Calculated properties

compound; system; method; smallest bond length between C of the adsorbate and Rh of the surface [Å]; smallest bond length between O of the adsorbate and Rh of the surface [Å]; maximum C-C bond length within the adsorbate [Å]; largest Rh-O bond length inside the adsorbate [Å]; largest C-O bond length inside the adsorbate [Å]
Rh(acac)3 adsorbed on the Rh(100) surface; acac: acetylacetonate; rev-vdW-DF2; 2.08; 2.12; 1.52; 2.03; 1.39